1. Sn2Zr6O [P4/mnc, no. 128], neutral point defect Va_{Sn}, 36-atom supercell, elemental reference states: rev-vdW-DF2 (remark: doubtful: it includes the strain energy of another functional's geometry) formation enthalpy 3.7 eV